Simulation summary

According to ωB97X-D3(BJ), gaseous WOCl4(OH2)⁻ (doublet, anion of: aquatetrachlorooxotungsten) has a shortest W-O distance (center to ligand) of 1.672 Å, a longest W-O distance (center to ligand) of 2.484 Å, a shortest W-Cl distance (center to ligand) of 2.357 Å, a longest W-Cl distance (center to ligand) of 2.405 Å, a smallest Cl-W-Cl angle of 87 degrees and a largest Cl-W-Cl angle of 158 degrees.

At the transition-state theory with Eckart tunneling on r²SCAN-D4//ωB97X-D3(BJ) level, the gas-phase silylation TiCpCl3 + SiH4 → Ti(SiH3)CpCl2 + HCl (remark: not checked against measurements) shows a log10 of the rate constant in cm³ molecule⁻¹ s⁻¹ (100 °C, high-pressure limit) of -40.2, a log10 of the rate constant in cm³ molecule⁻¹ s⁻¹ (200 °C, high-pressure limit) of -34.6, a log10 of the rate constant in cm³ molecule⁻¹ s⁻¹ (300 °C, high-pressure limit) of -30.9 and a log10 of the rate constant in cm³ molecule⁻¹ s⁻¹ (400 °C, high-pressure limit) of -28.3.

At the rev-vdW-DF2 level, the surface reaction CH3CHNHCH3_ads → CH3CNHCH3_ads + H_ads on single-crystal Ir(111) (remark: not checked against measurements) shows a reaction energy (each species adsorbed separately) of -0.24 eV.

At the r2SCAN meta-GGA level, C on Si's site next to Ge on Si's site in β-Si3N4 [P63/m] (charge 0, atom: N with 1 C at 1.50 Å, 1 Si at 1.76 Å and 1 Ge at 1.84 Å, 1.5 Å from the defect) shows a Bader charge of N (ground state) of -1.61 e and a change in the Bader charge of N (from the perfect crystal) of 0.72 e.

At the HSE06 hybrid DFT level, Zr2Ni2In [P4/mbm] (at the r2SCAN equilibrium geometry) shows a mean Fermi velocity of 5.01 ×10⁵ m/s.

According to rev-vdW-DF2//PBE0-D3(BJ), the gas-phase reaction Al(N(CH3)2)2I → AlH(N(CH3)2)I + CH3NCH2 (remark: not checked against measurements) has a reaction enthalpy at 298 K of 152.6 kJ/mol.

At the rev-vdW-DF2 level, Si3H8 adsorbed on Si-terminated NbSi2(10-12) (remark: this method missed its lab check; some starts fell apart, so it may be short-lived) shows an adsorption energy (negative if bound) of -1.53 eV and a formation energy (against SiH4(g) and H2(g)) of -1.37 eV.

At the r2SCAN meta-GGA level, a Ga atom occupying a Zn lattice site neighboring a Na atom occupying a Zn lattice site in wurtzite zinc(II) oxide (q = 0) (remark: such values missed their lab check) shows an initial-state O 1s binding-energy shift from the perfect crystal (one atom 3.6 Å from the defect's centre, the higher in value of 2 sorts there) of 0.03 eV.

At the PBE0-D3(BJ)//ωB97X-D3(BJ) level, Ni(O2CH)(g) + e⁻ → Ni(g) + O2CH⁻(g) (remark: not checked against measurements) shows a thermochemical threshold energy at 0 K of 0.52 eV.

At the CCSD(T)//ωB97X-D3(BJ) level, the electron-impact fragmentation of FeF3 gas into the cation FeF2⁺ and the atomic anion F⁻ (remark: not checked against measurements) shows a thermochemical threshold energy at 0 K of 11.13 eV.

According to optB88-vdW//r²SCAN+rVV10, an inhibitor layer of (dimethylamino)trimethylsilane (bound by SiMe3(NMe2) + H* → SiC3H9* + C2H7N) on amorphous Si2N2O with 1.7 NH2, 3.4 OH and 3.4 NH per nm² (1.18 nm² cell) (remark: r2SCAN+rVV10 missed its lab check on layers' densities and losses; one patch of a glass that a learned potential made; the slab has a lower form) has a saturation coverage (until sites run out or further molecules gain over 0.6 eV less than the first) of 2.5 molecules per nm².

According to ωB97X-D3(BJ), the transition structure for gas-phase silyl-group transfer between AlF3 and Si2H6 to form Al(SiH3)F2 and SiH3F (S = 0 pathway) has a magnitude of the imaginary frequency of 318 cm-1, a Al-Si distance (additional bond between the two reactants) of 2.79 Å, a Al-Si Mayer bond order (additional bond between the two reactants) of 0.20 and a total Hirshfeld charge on the first reactant's atoms of -0.18 e.